Calculated properties

Crystal	Case	Method	Remark	Reaction energy with products at infinite separation [eV]	ΔE(ads. products), pre-desorption reaction energy [eV]	Energy required to desorb the gaseous product [eV]
(001)-(2×1) surface of Ge with a Si surface layer one atom thick, clean away from the reaction site	reaction Cl* + H* → HCl(g) (recombinative desorption) at the two atoms of one dimer (Si-Cl and Si-H), 2.56 nm² cell	RPBE//r2SCAN+rVV10	not checked against measurements	2.32	2.30	0.02